Calculated properties

| compound | symmetry | system | method | substitution energy [eV] |
|---|---|---|---|---|
| Y8Ge5Sn | I-4 | As substituting for Ge (site 1 of 2), 1 in 10 | MACE-MPA-0 (machine-learned potential) | -1.13 |